With ωB97M-V/SMD//B3LYP-D4, we obtain for the aqueous-phase Si–O bond cleavage of Si(NH₂)₃–OSiH₃ (silicon oxynitride cluster) by HF alongside HCl (3 extra explicit H2O, [preassociated etchant] = 1 M, associative mechanism) (remark: this method missed its lab check) an electronic energy of the reactant complex relative to the separated reactants of -102.5 kJ/mol, an electronic energy of the first transition state relative to the separated reactants (Si-F forms) of -86.9 kJ/mol, an electronic energy of the first intermediate relative to the separated reactants (adduct) of -195.8 kJ/mol, an electronic energy of the second transition state relative to the separated reactants (Si-O forms) of -167.8 kJ/mol, an electronic energy of the second intermediate relative to the separated reactants (adduct) of -185.5 kJ/mol and an electronic energy of the third transition state relative to the separated reactants (H transfer) of -173.6 kJ/mol.

With ωB97M-V/SMD//B3LYP-D4, we obtain for the wet-etch step in which H₃PO₄ in water breaks the In-N bond of the InN cluster model InCl₂(H₂O)-NHIn(OH)₂(H₂O) (extra explicit waters: 3, etchant: 1 M, path: new group binds to the metal first) (remark: this method missed its lab check; includes the metal's uptake of water; the metal may hold too few waters; forms with a further bridge, which can be much lower, were left out) an electronic energy of the reactant complex relative to the separated reactants of -148.5 kJ/mol, an electronic energy of the first transition state relative to the separated reactants (In-O forms) of -132.7 kJ/mol, an electronic energy of the first intermediate relative to the separated reactants (with the bond whole and a new group other than water on the metal) of -168.6 kJ/mol, an electronic energy of the second transition state relative to the separated reactants (In-O forms) of -157.8 kJ/mol, an electronic energy of the second intermediate relative to the separated reactants (with the bond whole and a new group other than water on the metal) of -165.6 kJ/mol and an electronic energy of the third transition state relative to the separated reactants (In-N breaks, In-O breaks and H transfer) of -91.1 kJ/mol.

With ωB97M-V/SMD//B3LYP-D4, we obtain for acid hydrolysis of the Si–O bond in the SiO₂ cluster model SiF₃-OSiH₃ by aqueous H₃O⁺ (2 additional explicit water molecules, 1 M etchant, associative mechanism) (remark: this method missed its lab check; probably too high, as the hydronium must stay beside the bond) an electronic energy of the reactant complex relative to the separated reactants of -19.1 kJ/mol, an electronic energy of the first intermediate relative to the separated reactants (adduct) of -12.8 kJ/mol, an electronic energy of the second transition state relative to the separated reactants (2 H transfers) of 15.3 kJ/mol, an electronic energy of the second intermediate relative to the separated reactants (adduct) of -6.5 kJ/mol, an electronic energy of the third transition state relative to the separated reactants (Si-O breaks) of 7.9 kJ/mol and an electronic energy of the product complex relative to the separated reactants of -4.0 kJ/mol.

Calculations on hydrolytic cleavage of the silicon–carbon bond in Si(OH)₃-CH₂Si(OH)₃ (a molecular model for SiC or SiCO) by H₃O⁺ in aqueous acid (dissociative reaction path, 1 M etchant, 3 added explicit waters) with ωB97M-V/SMD//B3LYP-D4 (remark: this method missed its lab check; probably too high, as the hydronium must stay beside the bond) yield an electronic energy of the reactant complex relative to the separated reactants of -52.2 kJ/mol, an electronic energy of the first transition state relative to the separated reactants (H transfer) of 98.1 kJ/mol, an electronic energy of the first intermediate relative to the separated reactants (with the bond whole) of 59.3 kJ/mol, an electronic energy of the second transition state relative to the separated reactants (Si-C breaks and H transfer) of 96.6 kJ/mol, an electronic energy of the second intermediate relative to the separated reactants (with the bond broken and nothing in its place) of 87.4 kJ/mol and an electronic energy of the product complex relative to the separated reactants of -126.7 kJ/mol.

Calculations on the aqueous cleavage of the Ti-O bond of Ti(OH)3-OTi(OH)3 (a cluster model of TiO2) by OH⁻ (no further explicit waters, etchant at 1 mol/L, hydrolysis) with ωB97M-V/SMD//B3LYP-D4 (remark: this method missed its lab check; includes the metal's uptake of water; the metal may hold too few waters; with so few waters the separated reactants lie too high, so the etchant seems too reactive; forms with a further bridge, which can be much lower, were left out) yield an electronic energy of the reactant complex relative to the separated reactants of -142.4 kJ/mol, an electronic energy of the transition state relative to the separated reactants (Ti-O breaks) of -105.3 kJ/mol and an electronic energy of the product complex relative to the separated reactants of -118.5 kJ/mol.

Calculations on the oxidative attack of aqueous H₂O₂, accompanied by the F⁻ ion, on the Ge–Si bond of the SiGe model cluster GeH(OH)₂-SiH₃ (stepwise oxidation mechanism, with 3 additional explicit waters, etchant as a preformed complex at 1 M) with ωB97M-V/SMD//B3LYP-D4 (remark: this method missed its lab check) yield an electronic energy of the reactant complex relative to the separated reactants of -48.7 kJ/mol, an electronic energy of the first transition state relative to the separated reactants (Si-F forms) of 4.2 kJ/mol, an electronic energy of the first intermediate relative to the separated reactants (with the bond whole) of -46.8 kJ/mol, an electronic energy of the second intermediate relative to the separated reactants (with the bond broken and nothing in its place) of -41.3 kJ/mol, an electronic energy of the third intermediate relative to the separated reactants (with the bond broken and nothing in its place) of -70.7 kJ/mol and an electronic energy of the fourth intermediate relative to the separated reactants (with the bond broken and nothing in its place) of -21.4 kJ/mol.

Calculations on Si nitride Si-N bond cleavage by OH⁻ (Si(OH)₃-NH₂ cluster, aqueous phase) (2 additional explicit water molecules, 1 M etchant, associative mechanism) with ωB97M-V/SMD//B3LYP-D4 (remark: this method missed its lab check) yield an electronic energy of the reactant complex relative to the separated reactants of -77.5 kJ/mol, an electronic energy of the first transition state relative to the separated reactants (Si-O forms) of -27.0 kJ/mol, an electronic energy of the first intermediate relative to the separated reactants (adduct) of -69.7 kJ/mol, an electronic energy of the second transition state relative to the separated reactants (H transfer) of -46.3 kJ/mol, an electronic energy of the second intermediate relative to the separated reactants (adduct) of -75.6 kJ/mol and an electronic energy of the third transition state relative to the separated reactants (H transfer) of -69.1 kJ/mol.

Calculations on the aqueous cleavage of the Si-O bond of SiH2(SiH3)-OH (a cluster model of silicon) by acid hydrolysis with H3O⁺ (3 additional explicit water molecules, 1 M etchant, associative mechanism) with ωB97M-V/SMD//B3LYP-D4 (remark: this method missed its lab check; probably too high, as the hydronium must stay beside the bond) yield an electronic energy of the reactant complex relative to the separated reactants of -30.5 kJ/mol, an electronic energy of the first transition state relative to the separated reactants (Si-O forms and H transfer) of -1.9 kJ/mol, an electronic energy of the intermediate relative to the separated reactants (adduct) of -12.5 kJ/mol, an electronic energy of the second transition state relative to the separated reactants (Si-O breaks and H transfer) of -6.3 kJ/mol and an electronic energy of the product complex relative to the separated reactants of -30.2 kJ/mol.